| compound | space group | case | theory | remark | result |
|---|---|---|---|---|---|
| amorphous HfO2 with 6.7 OH per nm² | - | (ethylcyclopentadienyl)(pyrrolyl)ruthenium adsorbed, 1.19 nm² cell, gas at 10 Pa | transition-state theory on HSE06-D3(BJ)//r2SCAN+rVV10 | not checked against measurements; one patch of a glass that a learned potential made | log10 of the equilibrium fractional coverage by the intact molecule at 250 °C, ignoring reactions 0.0 |
| single Pt atom on freestanding pristine monolayer GaSe | - | - | rev-vdW-DF2 on r2SCAN+rVV10 geometries | the same calculation in r2SCAN+rVV10 missed its lab check | binding energy at the most stable site, relative to the free atom (positive = bound) 5.27 eV; saddle-point energy for passing through, measured from the free-atom limit -3.36 eV |
| amorphous Si3N4 with 4.3 NH2 and 4.3 NH per nm² | - | tris(dimethylamino)silane adsorbed, 1.16 nm² cell | transition-state theory on optB88-vdW//r2SCAN+rVV10 | not checked against measurements; one patch of a glass that a learned potential made; the reference surface relaxed to a lower form; the slab has a lower form | Arrhenius activation energy Ea,des for desorption of the intact molecule, T = 250 °C 0.88 eV; log10 of the molecular desorption rate constant in s⁻¹ at 150 °C 7.7; log10 of the molecular desorption rate constant in s⁻¹ at 250 °C 9.7; log10 of the molecular desorption rate constant in s⁻¹ at 350 °C 11.1; log10 of the molecular desorption rate constant in s⁻¹ at 450 °C 12.0 |
| reaction Ru(EtCp)(dmpd)* → Ru(dmpd)* + (EtCp)* on Ru(10-15) | - | dmpd: 2,4-dimethylpentadienyl | RPBE//rev-vdW-DF2 | DFT didn't follow the whole path; an earlier saddle may be higher | transition-state energy relative to the adsorbed reactant 0.44 eV; Ea,app (from the gas-phase reactant) -1.10 eV |
| reaction Ru(dmbd)(CO)3(g) + 3 [AlH(CH3)2]2(g) → RuAl6(s) + dmbd(g) + 3 CO(g) + 6 CH3(g) + 6 CH4(g) | - | dmbd: 2,3-dimethylbutadiene | ωB97M(2) with measured sublimation enthalpies and rev-vdW-DF2's formation energy of the solid | the same calculation in ωB97M-V missed its lab check | ΔrH(298 K) 9.17 eV |
| an isolated pair of neutral La and Hf atoms | - | lowest electronic state found, relative to the separate atoms | scalar-relativistic CCSD(T) | not checked against measurements; lacks spin-orbit coupling, which matters here | interaction energy at a separation of 1.8 Å 8.648 eV; interaction energy at a separation of 2 Å 1.908 eV; interaction energy at a separation of 2.2 Å -1.140 eV; interaction energy at a separation of 2.4 Å -2.180 eV |
| amorphous Al2O3 with 7.2×10¹⁴ OH/cm² | - | pinacolborane adsorbed, 10 Pa gas pressure, 1.11 nm² cell | transition-state theory on HSE06-D3(BJ)//r2SCAN+rVV10 | not checked against measurements; includes a surface proton's move; one patch of a glass that a learned potential made; the slab has a lower form | log10 of the equilibrium fractional coverage by the intact molecule at 250 °C, ignoring reactions -1.5 |
| gas-phase reaction [In(OiPr)3]2 → 2 In(OiPr)3 | - | - | PBE0-D3(BJ) | not checked against measurements | enthalpy change of dissociation at 298 K 219.1 kJ/mol; ΔS(298 K, 1 bar) for the reaction 194 J/(mol K) |
| the gas-phase ligand exchange Ir(C2H4)2Cp + AlH3 → IrH(C2H4)2 + AlH2Cp | - | - | ωB97M-V//ωB97X-D3(BJ) | - | Eckart tunneling correction factor for the highest transition state at 100 °C 1; Eckart tunneling correction factor for the highest transition state at 200 °C 1; Eckart tunneling correction factor for the highest transition state at 300 °C 1; Eckart tunneling correction factor for the highest transition state at 400 °C 1 |
| Cl-terminated Si(001)-(2×1) | - | reaction GeCl2(g) + Cl* → GeCl3* (insertion in a surface bond) at a surface Si atom, in-plane supercell area of 2.36 nm² | HSE06-D3(BJ)//r2SCAN+rVV10 with a CCSD(T) cluster correction | not checked against measurements | activation energy Ea measured from the adsorbed state 1.06 eV; barrier height measured from the separated reactants 0.68 eV; reverse barrier 1.05 eV; maximum cumulative rise in energy from any state to a later one on the reaction profile, net of any dips 1.06 eV |
| one Ir adatom on free-standing 1L 1H-MoS2 with one substitutional Re (Re_Mo) | - | adatom at its adsorption site, supercell with 81 sheet atoms | r2SCAN+rVV10 | - | E_HOMO vs. vacuum level on the side with the atom -5.65 eV; bottom empty electronic level, measured from the vacuum level on the side where the atom sits -4.31 eV |
| Ni2Al3 | P-3m1 | (11-21) surface, outer planes as cut: Ni/Al/Ni/Al at depths of 0.0/0.3/0.5/0.9 Å, axes: 4.0 × 4.0 × 4.9 Å | r2SCAN+rVV10//rev-vdW-DF2 | not checked against measurements | surface energy γ (at mid-range chemical potentials) 2.86 J/m^2 |